Computed values

SCAN gives NaYW₂O₈ (space group I-4) (lattice fixed to that of NaBiW₂O₈) a calculated band gap of 4.34 eV. PBEsol predicts that Ru₂PtAl₃ (space group P4/mmm) has a c33 of 366.3 GPa, a c44 of 111.3 GPa, an isotropically averaged Drude plasma energy of 5.440 eV, an ab-plane unscreened plasma frequency of 5.934 eV, an intraband plasma frequency ω_p (E ∥ c) of 4.286 eV and a ⟨ρλ⟩ (orientational average) of 11.12 10⁻¹⁶ Ω m². AM05 gives NbVRh₄Sn₂ (space group Cmmm) (remark: not the ground state; doubtful: it includes the strain energy of another functional's geometry) an enthalpy of mixing ΔH_mix from the I4/mmm end members VRh₂Sn and NbRh₂Sn of 5.799 meV per atom. LDA predicts that SrNiP (space group P-6m2) (lattice fixed to that of SrPtP) has a density of electronic states g(E) within roughly 0.2 eV on either side of the Fermi level of 0.774 states/eV per atom and an average Fermi velocity of 3.683 10⁵ m/s. HSE06 gives CsKPdBr₄ (space group I-4m2) a density of 3.500 g/cm3, a nearest-neighbor distance averaged over all atoms of 2.786 Å, a lattice constant a of 7.784 Å, a lattice constant c of 9.364 Å, an average bond length from Cs to its 8 closest atoms of 3.626 Å and an average bond length from K to its 8 closest atoms of 3.626 Å. rVV10 gives Ge₃SSeTe₄ (space group P3m1) a density of 5.606 g/cm3, a nearest-neighbor distance averaged over all atoms of 2.800 Å, a lattice constant a of 3.797 Å, a lattice constant c of 19.91 Å and a mean first-shell distance ⟨R⟩ for the Ge site of 2.860 Å. B3LYP predicts that SrMg2P2O8 (space group R-3) (on the lattice of BaMg2P2O8) has a calculated band gap of 7.39 eV. PBEsol predicts that Ca2Pd2In (space group Immm) (on the lattice of Ca2Pd2Ag) has a density of electronic states g(E) within roughly 0.2 eV on either side of the Fermi level of 0.556 states/eV per atom, an isotropically averaged Drude plasma energy of 5.105 eV and a ⟨ρλ⟩ (orientational average) of 12.64 10⁻¹⁶ Ω m².